Simulation summary

r2SCAN meta-GGA gives S substituting for O (site 3 of 4) in V2TiMoO8 (Cmm2) (1 in 16) an a-axis lattice constant of 6.703 angstrom, a b-axis length of 6.511 angstrom, a c lattice constant of 6.008 angstrom, a ⟨dNN⟩ (dopant site, 3-fold coordination) of 2.273 angstrom and a volume change per atom of 5.470 %. HSE06 hybrid DFT predicts that KTaO₃ (#15) has an a-axis lattice constant of 11.65 angstrom, a b-axis length of 10.66 angstrom, a c lattice constant of 5.259 angstrom, a density ρ of 5.447 g/cm3, a nearest-neighbor distance averaged over all atoms of 2.029 angstrom and a lattice parameter β (conventional cell) of 90.56 °. Experimentally, KTaO3 (cubic perovskite, Pm-3m) has a density of 7.012 g/cm³. r2SCAN meta-GGA gives La₂YGaN (#123) an a-axis lattice constant of 5.067 angstrom and a c lattice constant of 4.782 angstrom. HSE06 hybrid DFT predicts that Sn substituting for Ge (site 2 of 3) in CaGeO3 wollastonite (P-1) (1 in 6) has an a-axis lattice constant of 7.385 angstrom, a b-axis length of 7.594 angstrom, a c lattice constant of 8.225 angstrom, a ⟨dNN⟩ (dopant site, 4-fold coordination) of 1.925 angstrom and a volume change per atom of 2.186 %.